Computed values

[r²SCAN+D3(BJ)-ATM] Ca2SiAl (Cmcm): heat of formation = -0.4 eV per atom
[AM05] WNiGa (P-62m) (remark: doubtful: it includes the strain energy of another functional's geometry): heat of formation = 0.1 eV per atom
[DFT-PBEsol] Zr2VWCo2Si4 (C222): heat of formation = -0.5 eV per atom
[mBEEF] Eu2Cu2SiGe (P-6m2): heat of formation = -0.5 eV per atom
[rVV10] Mg2LaPtGa (I4mm): heat of formation = -0.7 eV per atom
[rSCAN] V2TaSi2 (P4/mbm): heat of formation = -0.5 eV per atom
[DFT-PBEsol] L12 NiAu3 (Pm-3m): heat of formation = 0.1 eV per atom
[DFT-PBEsol] BaIr2As2 (I4/mmm): heat of formation = -0.6 eV per atom
[DFT-PBEsol] MgHg3SeTe2S (Pm): heat of formation = -0.3 eV per atom
[DFT-r2SCAN] Ti6Ga2O (Fm-3m): heat of formation = -1.0 eV per atom
[PET-MAD-S 1.6 (machine-learned potential)] CdHg2TeSSe (P2_1): heat of formation = -0.4 eV per atom
[DFT-r2SCAN] CdHg3Se2STe (Cm): heat of formation = -0.3 eV per atom